Calculated properties

r2SCAN+D3(BJ)-ATM predicts that a (11-20) slab of iridium trioxide (IrO3) (R-3c, No. 167) (12.0-Å-thick slab) has an average DOS within approximately ±0.2 eV of the Fermi level of 0.490 states/eV per atom.

r2SCAN+D3(BJ)-ATM gives a (10-10) slab of TiCu2 (P6/mmm, No. 191) (14.5-Å-thick slab) an average DOS within approximately ±0.2 eV of the Fermi level of 0.741 states/eV per atom.

PBEsol gives Sc6RuGa2 (P-62m) an average DOS within approximately ±0.2 eV of the Fermi level of 1.143 states/eV per atom.

LDA (VWN) predicts that an isolated sheet of TiNbSe (P4/nmm, No. 129) (thickness of 2 layers) has an average DOS within approximately ±0.2 eV of the Fermi level of 0.635 states/eV per atom.

rVV10 gives a sheet of NiV2Se6 (C2/m) (2 layers) an average DOS within approximately ±0.2 eV of the Fermi level of 0.339 states/eV per atom.

PBEsol predicts that the (001) surface of Ti2Ge (I4/mmm) (14.3 Å film) has an average DOS within approximately ±0.2 eV of the Fermi level of 1.163 states/eV per atom.

HSE06 predicts that a (100) film of Zr2ZnIn (about 11 Å thick ({110} on the underlying tetragonal axes), with Cd for the outermost In) has an average DOS within approximately ±0.2 eV of the Fermi level of 0.930 states/eV per atom.

PBEsol gives the (110) surface of Hf4C3N (P4/mmm) (4.6 Å film) an average DOS within approximately ±0.2 eV of the Fermi level of 0.263 states/eV per atom.

HSE06 gives the (0001) surface of Li2ZnSi (P63/mmc) (12.2 Å film) an average DOS within approximately ±0.2 eV of the Fermi level of 0.066 states/eV per atom.

HSE12 predicts that a (110) slab of Ti3FeIr2 (P4/mmm, No. 123) (10.3-Å-thick slab) has an average DOS within approximately ±0.2 eV of the Fermi level of 0.443 states/eV per atom.

rVV10 gives the (010) surface of Sc5SeS5 (P-1) (16.4 Å film) an average DOS within approximately ±0.2 eV of the Fermi level of 0.443 states/eV per atom.

r2SCAN gives a (11-20) slab of Zr2VC (P63/mmc, No. 194) (6.4-Å-thick slab) (remark: doubtful) an average DOS within approximately ±0.2 eV of the Fermi level of 0.597 states/eV per atom, a spin polarisation of the electronic states near the Fermi level of 28.66 % and a largest on-site spin moment of 2.560 Bohr magnetons.

HSE06 predicts that a (110)-oriented slab of Ti4MnIr (ca. 8 Å thick, outermost iridium exchanged for platinum) has an average DOS within approximately ±0.2 eV of the Fermi level of 0.551 states/eV per atom.

HSE06 predicts that a (100) slab of Zr4NiCu (I422, No. 97) (13.1-Å-thick slab) has an average DOS within approximately ±0.2 eV of the Fermi level of 0.788 states/eV per atom.

PBEsol gives a sheet of Sn2Te3 (R-3m) (1 layer) (remark: doubtful) an average DOS within approximately ±0.2 eV of the Fermi level of 0.534 states/eV per atom.

PBEsol gives a (110) slab of MgPt5Zn4 (P4/mmm, No. 123) (8.1-Å-thick slab) an average DOS within approximately ±0.2 eV of the Fermi level of 0.370 states/eV per atom.

HSE06 predicts that the (001) surface of Ti2Mo (I4/mmm) (18.9 Å film) has an average DOS within approximately ±0.2 eV of the Fermi level of 1.122 states/eV per atom.

HSE06 predicts that Ir2CoPt (R3m, No. 160) has an average DOS within approximately ±0.2 eV of the Fermi level of 0.512 states/eV per atom, a spin polarisation of the electronic states near the Fermi level of -3.39 % and a largest on-site spin moment of 2.264 Bohr magnetons.

SG4 gives TiVCrMn (P4mm, No. 99) an average DOS within approximately ±0.2 eV of the Fermi level of 0.991 states/eV per atom and an average Fermi velocity of 3.852 10⁵ m/s.

vdW-DF-cx predicts that a (100)-oriented slab of HfPd2Cu (t_film ≈ 8 Å, surface ∥ parent {110}_tet) has an average DOS within approximately ±0.2 eV of the Fermi level of 0.856 states/eV per atom.

HISS predicts that a (101) slab of PdNi2Al3 (P4/mmm, No. 123) (8.3-Å-thick slab) has an average DOS within approximately ±0.2 eV of the Fermi level of 0.419 states/eV per atom.

PBEsol gives a (0001) slab of IrCu2 (P-3m1, No. 164) (18.8-Å-thick slab) an average DOS within approximately ±0.2 eV of the Fermi level of 0.708 states/eV per atom.

r2SCAN+D3(BJ) gives a (100) slab of ScHfIr2 (I4/mmm, No. 139) (6.6-Å-thick slab) an average DOS within approximately ±0.2 eV of the Fermi level of 0.575 states/eV per atom.

HSE06 predicts that a (100)-oriented slab of FeRh2Ge (thickness t ≈ 8 Å (ordered-cell indices)) has an average DOS within approximately ±0.2 eV of the Fermi level of 0.343 states/eV per atom, a spin polarisation of the electronic states near the Fermi level of -2.38 % and a largest on-site spin moment of 3.644 Bohr magnetons.